Simulation summary

Formula	Space group	System	Theory	Remark	Result
MnCu7As4	No. 111	under an applied pressure of 1 GPa	MACE-MPA-0 (machine-learned potential)	-	volume 16.4 Å³ per atom
Bi2PbTe4	-	two-dimensional crystal	r2SCAN	-	calculated band gap 1.32 eV
cinnabar-type mercury telluride	-	(0001)-plane biaxial strain: +0.5%	r2SCAN	-	lowest optical phonon at the zone centre (negative if imaginary) 21.11 cm⁻¹
CsCl-type LiPd	-	(001)-plane biaxial strain: -1%	PET-OMAD-S (machine-learned potential)	-	lowest optical phonon at the zone centre (negative if imaginary) 389.0 cm⁻¹
scandium niobate	No. 65	applied [001]–[100] shear of +4.5%	PBEsol	-	mean electron mass 0.82 electron masses
HfWN2	P-6m2	-	MACE-MPA-0 (machine-learned potential)	-	volume 10.8 Å³ per atom
Sn2Au3Ag3	No. 6	-	PBEsol	-	mean distance from the Au site to its 12 nearest neighbours 2.958 Å
LuCsS2O8	No. 12	(100)-plane biaxial strain: +1.5%	PBE+D3(BJ)	-	energy relative to the unstrained cell 1.333 meV/atom; mean in-plane stress, positive in tension 0.716 GPa
Hf2SiC	P4/mmm	-	PBE	-	elastic Debye temperature 399.3 K
SrZrO3	P4mm	at 6 GPa	PBE0@PBE	-	calculated band gap 6.01 eV
SiNiGe	No. 194	-	SevenNet-l3i5 (machine-learned potential)	-	volume 13.9 Å³ per atom
kyawthuite (bismuth antimonate)	No. 15	applied [010]–[001] shear of +1.2%	PBEsol	-	mean distance to the nearest neighbour 2.022 Å; shortest distance from O to its first shell of neighbours 1.966 Å; longest distance from O to its first shell of neighbours 2.315 Å
GaInNAs	No. 6	+1% strain applied along the [010] axis	PBE+D4	-	density of states within about 0.2 eV of the Fermi level 0.095 states/eV per atom
InSbSeTe2	-	two-dimensional crystal, in-plane strain: +6%, biaxial	r2SCAN	doubtful	electron affinity 5.25 eV
Al2GeSiO7	Cm	-0.75% biaxial strain in the (001) plane	PET-OMat-S (machine-learned potential)	-	volume 10.7 Å³ per atom
Bi2LiAgO6	No. 146	-	PBEsol+D3(BJ)	-	volume 12.9 Å³ per atom
Zn5MgO6	No. 156	(10-10)-plane biaxial strain: +1.6%	vdW-DF	doubtful: the differences between the cells may be largely numerical noise or rounding	mean electron mass 0.22 electron masses
GaInSb2	No. 156	-	PBEsol+D3	-	bulk modulus 49 GPa
Ni2PtPdSi4	No. 6	+4.5% axial strain along [010] at fixed cross-section	PBEsol	-	density of states within about 0.2 eV of the Fermi level 0.260 states/eV per atom; energy relative to the unstrained cell 18.16 meV/atom; uniaxial stress, positive in tension 9.466 GPa
hcp silver	-	+1% axial strain along [0001] at fixed cross-section	LDA	-	lowest optical phonon at the zone centre (negative if imaginary) 71.04 cm⁻¹
PtHfSSe3	-	two-dimensional crystal, in-plane strain: +1%, biaxial	PBEsol	doubtful	ionization potential 5.48 eV
MgCa2Li	No. 225	(001)-plane biaxial strain: -1.5%	PBE	-	volume 31.2 Å³ per atom
AuCuO2	No. 166	-	r2SCAN	-	density of states within about 0.2 eV of the Fermi level 0.456 states/eV per atom; mean Fermi velocity 3.476 10⁵ m/s
TaScB4	No. 47	-	PET-OMAD-S (machine-learned potential)	-	lowest optical phonon at the zone centre (negative if imaginary) 233.0 cm⁻¹
Pd2EuGe2	No. 129	(110)-plane biaxial strain: +1.5%	revPBE	-	net moment 1.42 μB per atom
EuNdC5	C2/c	-	PBE+U	-	energy of formation 0.28 eV per atom
Tl2ClI	Amm2	-4.5% uniaxial strain along [100]	GLLB-SC	-	mean electron mass 0.44 electron masses
Ta3MoTe8	P-6m2	-	rev-vdW-DF2	doubtful	density of states within about 0.4 eV of the Fermi level 0.591 states/eV per atom
Zn2HfSiO6	P21/c	-	PBEsol	-	mean electron mass 0.34 electron masses
CoAgCu2	Pmm2	-	PET-OMat-S (machine-learned potential)	-	energy of formation 0.27 eV per atom
MnNiCl2I2	Cm	+2.4% uniaxial strain along [001]	PBE+D2	-	net moment 1.16 μB per atom
Nb2PdS6	-	two-dimensional crystal	PBE	-	density of states within about 0.2 eV of the Fermi level 0.176 states/eV per atom